At the ωB97M-V/SMD//B3LYP-D4 with no outer waters level, [Sc(SO$_4$)$_2$(H$_2$O)$_4$]⁻ in aqueous solution (pentagonal bipyramidal, singlet, ligand bound by 3 sulfuryl O; ligand, in any protonation state: sulfate) shows an orbital energy of the HOMO of -10.059 eV, an E$_{LUMO}$ (possibly a diffuse state) of 0.528 eV, an implicit solvation energy of -484.6 kJ mol⁻¹ and a dipole moment μ about the centre of mass of 24.58 D.
At the HSE06 on r2SCAN geometries level, an O atom (bonded to 2 In and 2 Zn at 2.04 to 2.23 Å) in amorphous In-Zn oxide (In:Zn = 1:3) (defect-free, quenched sample 7) (remark: such values missed their lab check; a learned potential made the glass) shows a ¹⁷O quadrupolar coupling constant C_Q of -3.68 MHz.
According to r2SCAN, an O atom (bonded to 1 Ga and 3 Zn at 1.84 to 2.16 Å) in a-GaZnO (Ga:Zn = 5:1) (pristine structure from quench run 6) (remark: such values missed their lab check; a learned potential made the glass) has a ¹⁷O quadrupolar coupling constant C_Q of -2.67 MHz and an EFG asymmetry parameter η of 0.82.
At the r2SCAN with a full core hole level, an O atom (neighbours Ga at 1.91 Å (which has 5 O), Zn at 1.93 Å (4 O), Zn at 1.97 Å (5 O)) in amorphous multicomponent oxide with In, Ga and Zn cations in a mole ratio of 2:1:2 (pristine structure from quench run 6, 1 eV line broadening, absolute energy scale set by the measured peak of ZnO) (remark: not checked against measurements; a learned potential made the glass) shows an absolute height of the 1st of 3 peaks in the oxygen K-edge absorption spectrum of 1.03 Mb, a σ$_{abs}$ at O K-edge peak 2 of 3 of 0.54 Mb and an O K-edge absorption cross section at the 3rd of 3 peaks of 0.48 Mb.
According to r2SCAN with HSE06 band edges, an In$_{\mathrm{Nb}}$ center in B-Nb$_2$O$_5$ (under the most favourable growth conditions for the dopant, Δμ_In = -3.31 eV and Δμ_Nb = -7.36 eV relative to the elemental phases) (remark: not checked against measurements) has a formation energy at the VBM for charge state 0 of 3.53 eV.
At the r2SCAN level, a Ga-site vacancy with 3 H atoms added, near the interface of Al$_2$O$_3$ on (0001) GaN (distance from interface 1 0.8 Å, within GaN, (0001) Ga-face in contact with Al$_2$O$_3$) (remark: one site in one model; the defect moves or rebonds away from this site; includes a wider rearrangement of the stack; not checked against measurements) shows a binding energy (positive if bound) relative to 3 separate atoms of interstitial H 5.1 Å into the GaN (Fermi level at the VBM of GaN) of 3.06 eV.
At the HSE06 on r2SCAN geometries level, Sn_Si at the Si core of the 90° Shockley partial dislocation in cubic SiC (space group F$\bar{4}$3m) (Burgers vector 1/6⟨112⟩, line along ⟨110⟩, glide plane (111), core structure: glide set, with the double-period reconstruction, one defect per 12.3 Å of line) (remark: the same calculation in r2SCAN missed its lab check in Si) shows a defect–dislocation interaction energy at defect charge q = 0, with attraction counted as positive of 0.92 eV.
At the r2SCAN ΔSCF on r2SCAN+rVV10 geometries level, an O atom (in AlClHO; bonded to H and Al; accepting an H bond from O) of the adsorbed product of the step O-AlMeCl* + H2O → O-AlCl(OH)* + CH4 (earlier: AlMe2Cl monomer binds at O-H and loses Me as CH4) on (0001) face of hexagonal-phase La$_2$O$_3$ after hydroxylation, with OH at an areal density of 10.0 nm⁻² (θ = 0.83 nm⁻²) (remark: its lab check passed, but had no case like this; one of several forms of this termination; the surface is metastable, as it has a lower form; the product may have lower forms; a little less sure, as it converged slowly) shows an O 1s core ionization energy (relative to the vacuum level of the surface with no adsorbate, calibrated using one experimental peak) of 535.61 eV.
According to CCSD(T)//ωB97X-D3(BJ), the gas-phase dissociative electron attachment e⁻ + BCl2(OtBu) → BCl2 + OtBu⁻ (remark: not checked against measurements) has a thermochemical reaction threshold ΔE(0 K) of 3.99 eV.
At the r2SCAN+rVV10 level, C54-type TiSi$_2$(001), clean and reconstructed, after S adsorption at 7.7 nm⁻² (1.57 nm² supercell) (remark: a rebuilt layer, which a real surface needn't reach) shows a mean Bader net atomic charge of added sulfur atoms bonded to 2 silicon and 1 titanium of -1.30 e, a mean S–Si interatomic distance for added S bonded to 2 Si and 1 Ti of 2.216 angstrom and a mean S-Ti bond length for added S bonded to 2 Si and 1 Ti of 2.616 angstrom.
At the r2SCAN+rVV10 level, a C atom (bonded to H and 2 C; one of 4 alike) of intact adsorbed MgCp2 on bare monoclinic ZrO2(-111) (coverage 0.75 per nm²) (remark: partly dissociated, with a bond stretched by over 18%) shows a d(C–H) of 1.08 angstrom, a d$_{min}$(C–C) of 1.40 angstrom, an upper end of the C–C bond-length range of 1.42 angstrom and a vertical offset Δz from the highest non-H atom of the pre-adsorption surface of 1.7 angstrom.
According to r2SCAN, a Si dangling bond (backed by two N and one O) with Al in place of the Si near the interface of SiO2 on Si3N4 (0.7 Å into the a-Si$_3$N$_4$ from interface 2) (remark: one site in one model; includes a wider rearrangement of the stack; not checked against measurements) has a passivation reaction energy (negative if exothermic) exchanging atoms with fcc Al and Si (Fermi level at mid-gap of amorphous Si3N4) of -2.00 eV.
According to HISS, interstitial H in a non-crystalline In-W-Zn mixed oxide (In:W:Zn = 3:1:2 by moles of metal) (sample-averaged) (remark: a learned potential made the glass; the activation energy is too high, to judge by measurements on In-Ga-Zn oxides) has an activation energy for long-range migration out of the deepest trap site, charge +1 of 1.34 eV.
At the binary-encounter-Bethe (BEB) theory on Hartree-Fock orbitals with an ωB97M-V threshold level, gaseous InH(OH2) (name: aquahydridoindium) (remark: this method missed its lab check) shows a maximum total electron ionization cross section σ$_{max}$ of 7.43 Å².
According to DD-PBE0 on HSE06 geometries, the Hf$_{\mathrm{Si}}$–B$_{\mathrm{Si}}$ pair in β-Si$_3$N$_4$ (charge 0, spin 1/2, about Cs symmetry, nucleus: Si with 4 N at 1.73 to 1.76 Å, 3.2 Å from the atom with the most spin, mean of 2 alike) (remark: the isotropic part lacks core polarization) has an isotropic ²⁹Si hyperfine parameter A$_{iso}$ of 4.85 MHz and an anisotropic part b of the silicon-29 hyperfine interaction (where A∥ = a + 2b) of -0.60 MHz.
According to DD-RSH-CAM, an Al$_{\mathrm{C}}$ center in orthorhombic Si$_2$CN$_4$ (space group Aea2) has a d$_{min}$(Al–N), q = -3 of 1.71 angstrom and a displacement of Al from the lattice site in charge state -3 of 1.08 angstrom.
At the B2GP-PLYP-D3(BJ)//ωB97X-D3(BJ) level, the gas-phase dissociative electron attachment e⁻ + Si(OMe)3(dmae) → Si(OMe)3⁻ + dmae (dmae: 2-dimethylaminoethoxo) (remark: not checked against measurements) shows a thermochemical reaction threshold ΔE(0 K) of 4.10 eV.
At the RPBE on r2SCAN geometries level, amorphous Ir$_{45}$Ta$_{55}$ with one Ta atom replaced by V (unweighted average over sites) (remark: the same calculation in r2SCAN missed its lab check; a learned potential made the glass; only 2 sites gave a value; sites were chosen for an easy hop of the host's atom) shows an excess activation energy of vacancy-mediated hopping over Ta's own (hop barrier difference less vacancy binding) of 0.75 eV.
According to RPBE on rescaled r2SCAN geometries, a freestanding [100]-oriented nanowire, 1.48 nm in diameter, of orthorhombic HfSi$_2$ (space group Cmcm) (wire stoichiometry Hf$_{13}$Si$_{26}$, 39 atoms in the 1D unit cell) (remark: not checked against measurements; partly reconstructed from the ideal cut) has an energy ΔE above the bulk crystalline phase (T = 0 K) of 0.421 eV/atom and a (E − E$_{bulk}$)/A at 0 K (A the nominal surface area) of 1.51 J m⁻².
At the HSE06 ΔSCF on r2SCAN+rVV10 geometries level, a C atom (bonded to 3 H and C) of intact adsorbed EtOH on chlorinated rutile TiO2(110), with 2.6 terminal Cl and 2.6 bridging Cl per nm² (θ = 0.87 nm⁻²) (remark: not checked against measurements) shows a core-level C 1s binding-energy shift relative to C bonded to 3 H and C in gaseous EtOH of 0.11 eV.
According to r2SCAN-D4/SMD//B3LYP-D4, acid hydrolysis of the Si–O bond in the SiO$_2$ cluster model Si(OSiH$_3$)F$_2$-OSiH$_3$ by aqueous H$_3$O⁺ (1 extra explicit H2O, 1 M etchant, associative mechanism) (remark: this method missed its lab check; with so few waters the barrier may be far off) has a Δ‡G at 25 °C (greatest increase from the reactants or any preceding local minimum) of 104.9 kJ mol⁻¹ and a base-10 logarithm of the per-bond Eyring rate in s⁻¹ at 25 °C and an etchant concentration of 1 mol L⁻¹ of -5.6.
At the ωB97X-D3(BJ) level, the gas-phase silylation Pt(CH$_3$)$_2$(cod) + SiHCl$_3$ → Pt(SiCl$_3$)(CH$_3$)(cod) + CH$_4$ (cod: 1,5-cyclooctadiene) shows a new Pt–Si bond length in the first product of 2.28 angstrom, a Mayer bond order (MBO) of the newly formed Pt–Si bond in the first product of 0.94, a Hirshfeld atomic charge of platinum in product 1 of 0.26 e, a length of the newly formed H–C bond in the second product of 1.10 angstrom and a H–C Mayer bond order in the second product (new bond) of 1.00.
At the r2SCAN+rVV10//rev-vdW-DF2 level, AlHCl2* dissociating to AlCl2* + H* on Al/Cu-terminated η2-CuAl(001) (b < c < a) (remark: this method puts whole depositions too far uphill) shows a ΔE of reaction with adsorbates at infinite separation of 0.31 eV.
According to r2SCAN, Si substituting for Ni at the metastable form of the coincidence interface of NiAl(110) with N-terminated wurtzite AlN(000-1) (substituting on the most compressed Ni site, one solute atom per 0.93 nm², matched at 8:11 surface cells, rotated by 12.4°, AlN strained by 3.7% and -2.7%) (remark: not checked against measurements; an idealized interface, with no sites tried inside the AlN; the clean interface may be only metastable) has a ΔE$_{seg}$ from a substitutional site in bulk NiAl (negative = attractive) of -0.70 eV.